Simulation summary

* CsBiN in C2/m, #12: DFT-PBEsol density of states within about 0.4 eV of the Fermi level 0.623 states/eV per atom
* ordered Sr0.5Ca0.5AuSb in Cm, #8: AM05 density of states within about 0.4 eV of the Fermi level 0.298 states/eV per atom
* HfGe in Pnma: DFT-r2SCAN density of states within about 0.4 eV of the Fermi level 0.264 states/eV per atom
* Ta3HfV2C6 in P4mm, #99: DFT-r2SCAN density of states within about 0.4 eV of the Fermi level 0.444 states/eV per atom
* Zr2VMn in R-3m, #166, lattice parameters set to Zr2VW values: DFT-r2SCAN density of states within about 0.4 eV of the Fermi level 1.167 states/eV per atom, spin polarisation near the Fermi level -22.73 %, largest spin moment on one atom 3.904 μB
* CMo2 in P-3m1, #164: DFT-r2SCAN density of states within about 0.4 eV of the Fermi level 0.494 states/eV per atom
* WSi5C6 in P3m1: DFT-HSE06 density of states within about 0.4 eV of the Fermi level 0.121 states/eV per atom
* BaPtSn2Si in I4mm, #107: r2SCAN+SOC density of states within about 0.4 eV of the Fermi level 0.300 states/eV per atom, energy of mixing from BaPtSn3 and BaPtSi3 in the I4mm structure 22.68 meV/atom
* Ta4NbW in Amm2, #38: DFT-HSE06 density of states within about 0.4 eV of the Fermi level 0.913 states/eV per atom, highest zone-centre vibration of the computed cell 198.2 cm⁻¹, energy of mixing from Nb5W and Ta5W in the Cmmm structure -1.483 meV/atom
* FeMn2CoAl2 in I4/mmm, #139: HSEsol density of states within about 0.4 eV of the Fermi level 0.328 states/eV per atom, spin polarisation near the Fermi level -30.10 %, largest spin moment on one atom 3.890 μB, energy of mixing from FeCo3Al2 and FeMn3Al2 in the P4/mmm structure 74.50 meV/atom
* Ba3SrGa4Si4 in P-6m2: WC density of states within about 0.4 eV of the Fermi level 0.455 states/eV per atom
* Sc3NbO in Pm-3m: DFT-HSE06 density of states within about 0.4 eV of the Fermi level 0.803 states/eV per atom